* α-cristobalite SiO2(101) surface with 4.9 single silanol groups per nm², band of the twist of CH2 bonded to C and N (mixed with the wag of CH2 bonded to C and N; the higher in wavenumber of 2 such; 2 modes per cell) at the reacting site after the step O-H* + Hf(NEtMe)4 → O-Hf(NEtMe)3* + HNEtMe, simulation cell of 1.6 nm²: r2SCAN+rVV10 (remark: the product may have lower forms) portion of the band attributable to the stated motion 54 %